When Y2NO [R-3m] is calculated with PBEsol, the energy of formation is -2.51 eV/atom.
We ran PBEsol on trigonal S3Sc2Y [No. 164] and found that its energy of formation is -2.05 eV/atom.
We ran r²SCAN on Sr2NiCuSb2 [P-6m2] and found that its energy of formation is -0.78 eV/atom.
We ran PET-OMat-S (machine-learned potential) on tetragonal Mg2RuSc2 [No. 139] and found that its energy of formation is -0.32 eV/atom.
When orthorhombic ISbZn [No. 63] is calculated with PET-OMat-S+D3(BJ) (machine-learned potential), the energy of formation is -0.39 eV/atom.
When V4CuZn [P4/mmm] is calculated with rSCAN (remark: doubtful: it includes the strain energy of another functional's geometry), the energy of formation is 0.00 eV/atom.
We ran r²SCAN on hexagonal GaNTi2 [No. 194] and found that its energy of formation is -1.33 eV/atom.
When Ti2Ru3RhAl2 [P4/mmm] is calculated with LDA, the energy of formation is -0.86 eV/atom.
We ran r²SCAN+rVV10 on cubic Mo2W [No. 227] and found that its energy of formation is 0.45 eV/atom.
We ran r²SCAN on monoclinic LiPS [No. 11] and found that its energy of formation is -0.75 eV/atom.
When trigonal ordered Mg0.25Hg0.125Zn0.625S [No. 156] is calculated with LDA (remark: doubtful: it includes the strain energy of another functional's geometry), the energy of formation is -0.94 eV/atom.
When orthorhombic In3Ru6TaZr2 [No. 65] is calculated with r²SCAN, the energy of formation is -0.44 eV/atom.
When hexagonal F2INa [No. 194] is calculated with r²SCAN, the energy of formation is -1.90 eV/atom.
When Y4N2BrCl5 [Cm] is calculated with PBEsol, the energy of formation is -2.20 eV/atom.
When orthorhombic Ge5Pb [No. 44] is calculated with SevenNet-0 (machine-learned potential), the energy of formation is 0.10 eV/atom.
We ran PET-OMAD-S+D3(BJ) (machine-learned potential) on rhombohedral CsLiNaP [No. 160] and found that its energy of formation is -0.41 eV/atom.